Calculated properties

## CsYCdSe3 in Cmcm, no. 63
r2SCAN meta-GGA results
magnetic moment: 0.00 μB/atom